DFT results

Compound, Symmetry, Case, Method, Remark, Result, measured
In₃P₂As, I4̄m2, -, DFT-LDA, -, shear modulus (Hill average) 32.44 GPa; Young's modulus (Hill average) 84.07 GPa; elastic constant C11 119.5 GPa; elastic constant C12 31.97 GPa; elastic constant C13 54.52 GPa, -
Ni2MnHg, Fm-3m, -, GGA-PBE, -, net magnetic moment 1.1 μB/atom, -
Ag₅PS₄Cl₂, Amm2, shear strain of +1.12% between the [001] and [100] directions, GGA-PBEsol, -, lowest optical phonon at the zone centre (negative if imaginary) 22.15 cm⁻¹; mean electronic relative permittivity 7.000; long-wavelength refractive index (mean over directions) 2.646, -
Fe₄ZrSr, F4̄3m, at 8 GPa, GGA-PBE, doubtful, net magnetic moment 1.1 μB/atom, -
T2-Al₂MgC₂, -, (0001) in-plane biaxial strain of +2.4%, GGA-PBE, -, computed band gap 1.6 eV, -
SnBi₂PbO₆, R3, -, r²SCAN, doubtful, mean electron effective mass 0.83 m_e, -
NiTiLa₂O₆, P4/mmm, -, CHGNet 0.3.0 (machine-learned potential), -, bulk modulus 164 GPa, -
FeCoCsF₆, C2/c, -, PBE+U, -, formation energy -2.7 eV/atom, -
Al₃PAs₂, I4̄m2, -, DFT-LDA, -, mean electronic relative permittivity 9.413, -
Zn₃Hg₂MgSe₆, P31m, -, PET-OMat-S+D3(BJ) (machine-learned potential), -, elastic constant C44 16.81 GPa; Poisson's ratio (Hill average) 0.341; longitudinal speed of sound in a polycrystal 3.634 km/s; transverse speed of sound in a polycrystal 1.784 km/s; elastic Debye temperature 203.1 K, -
GaZnPtBa, R3m, -, r²SCAN, doubtful: it includes the strain energy of another functional's geometry, formation energy -0.7 eV/atom, -
CuCoNb₆, Pm3̄, -, MACE-MPA-0 (machine-learned potential), -, bulk modulus 176 GPa, -
AlIn₂As₃, Pm, -1.2% uniaxial strain parallel to [100], HSE06@PBE, -, computed band gap 1.0 eV, -
ordered W₀.₅Mo₀.₅S₁.₂₅Se₀.₇₅, P3m1, (0001) in-plane biaxial strain of -1.5%, PBE+D3(BJ), -, volume 18 Å³/atom, -
Sn3Ge5, P3m1, at 2 GPa, GFN1-xTB (tight binding), -, lowest optical phonon at the zone centre (negative if imaginary) 10.94 cm⁻¹, -
TiSiO₄, P2, -, rigid-ion Morse (force field), -, volume 16 Å³/atom, -
PtIrSi₂, Pmn2₁, -0.5% uniaxial strain parallel to [100], GGA-PBE, -, "density of states within about 0.2 eV of the Fermi level 0.137 states/eV per atom; energy relative to the unstrained cell 0.243 meV/atom; uniaxial stress, positive in tension -1.060 GPa", -
Mg2ZnO3, Immm, -, rigid-ion Morse (force field), -, volume 9 Å³/atom, -
PaN, Fm-3m, -, r²SCAN, -, Poisson's ratio (Hill average) 0.315; longitudinal speed of sound in a polycrystal 5.208 km/s; transverse speed of sound in a polycrystal 2.708 km/s; elastic Debye temperature 364.9 K, -
GaIn₂P₃, I4̄m2, (110) in-plane biaxial strain of -1%, TASK, -, mean electron effective mass 0.17 m_e, -
paraelectric NbLiO₃, -, -, rSCAN, doubtful: it includes the strain energy of another functional's geometry, formation energy -2.8 eV/atom, "NbLiO3 (hexagonal, R3c): formation enthalpy = -1365.2 kJ/mol, or -2.8299 eV/atom (298 K)"
Ba₂SbI, P3m1, -, GGA-PBEsol, -, formation energy -1.4 eV/atom, -
ordered In₀.₅Ga₀.₅Te, R3̄m, -, GGA-PBEsol, -, density of states within about 0.2 eV of the Fermi level 0.424 states/eV per atom; mean Fermi velocity 9.371 10⁵ m/s, -
In₃Pd₅, Pbam, -, GGA-PBE, -, density of states within about 0.4 eV of the Fermi level 0.345 states/eV per atom, -